Calculated properties

With r2SCAN, we obtain for TaBe2 (space group Fd-3m, no. 227) an E_f of -0.22 eV per atom.

Calculations on MnCu3 (space group Pm-3m, no. 221) with r2SCAN yield a largest site-resolved magnetic moment of 3.94 μ_B, a Js of 0.00 T, a magnitude of the spin polarization at the Fermi level of 0.00 % and an E(lowest non-FM order) − E(FM) of -58 meV per magnetic atom.

With r2SCAN+rVV10, we obtain for CaAl2Se4 (space group P-3m1) a net magnetic moment μ of 0.00 Bohr magnetons per atom.

With r2SCAN+rVV10, we obtain for LiBiSeI2 (space group P3c1, no. 158) an E_f of -0.79 eV per atom.

Calculations on the (102) face of CoPdPt2 (space group P4/mmm, no. 123) with RPBE yield a non-dissociative O2 adsorption energy with the RPBE functional of -0.58 eV.

Calculations on Pd6AsS (space group C2, no. 5) with HSE06 yield a crystallographic density Dx of 10.28 g/cc and a formation energy with respect to competing phases of 39 meV atom⁻¹.

Calculations on NaCl-type MgTe with r2SCAN yield a bulk modulus B0 of 50 GPa.

With r2SCAN+rVV10, we obtain for ordered ZrSe0.5S1.5 (space group R-3m, no. 166) a bulk modulus B0 of 46 GPa.

With DD-r2SCANH with spin-orbit coupling, we obtain for LiIn2AsSe2 (space group I-4m2, no. 119) an Eg^dir − Eg (DD-r2SCANH) of 0.00 eV.

With G0W0 with the Bethe-Salpeter equation (from r2SCAN), we obtain for CsDySeS (space group P63mc, no. 186) (remark: 4f levels left out) an energy of the lowest-lying direct excitonic state at the G₀W₀+BSE level of 3.94 eV and a theoretical binding energy of the exciton associated with the optical gap of 0.28 eV.

Calculations on Hf3TaWSi3N (space group P-31m, no. 162) with r2SCAN yield an E_f of -1.01 eV per atom.

With r2SCAN, we obtain for the (10-14) face of BaThS2 (space group R-3m, no. 166) a WF of 1.83 eV.

With r2SCAN+rVV10, we obtain for Sr7Mg4Cd13As16 (space group P3m1, no. 156) (without spin polarization) an E_f of -0.79 eV per atom.

With HSE06, we obtain for NaLuI4 (space group P2/c, no. 13) a net magnetic moment μ of 0.00 Bohr magnetons per atom.

Calculations on MoIr5Pt3 (space group R-3m) with r2SCAN yield a net magnetic moment μ of 0.00 Bohr magnetons per atom.

Calculations on Zr9Pb2Sn2C6 (space group C2/m) with r2SCAN yield an E_f of -0.84 eV per atom.